Computed values

Ca2Ag3ZnAl4 intermetallic in P-4m2 / DFT (r2SCAN) / states at the Fermi level per eV per atom of its element (Ca 3d) 0.43 / states at the Fermi level per eV per atom of its element (Ag 4d) 0.065 / states at the Fermi level per eV per atom of its element (Zn 3d) 0.014 / states at the Fermi level per eV per atom of its element (Al 3p) 0.57
titanium molybdenum silicide (Ti2Mo3Si4) in Pnma / DFT (r2SCAN) / states at the Fermi level per eV per atom of its element (Ti 3d) 1.06 / states at the Fermi level per eV per atom of its element (Mo 4d) 0.82 / states at the Fermi level per eV per atom of its element (Si 3p) 0.10